Calculated properties

At the r²SCAN level, substitutional Cl on Cu sites at the θ-CuAl₂ (101)[010] symmetric tilt boundary (GB solute coverage = 1.08 atoms nm⁻²) (remark: a lower structure of the clean boundary exists) shows a nearest-neighbor Cl-Al distance (shortest) of 2.22 Å, a Bader-analysis charge state of the chlorine solute (negative = electrons gained) of -1.11 e and a grain boundary expansion relative to the clean boundary, measured along the boundary normal of 0.21 Å.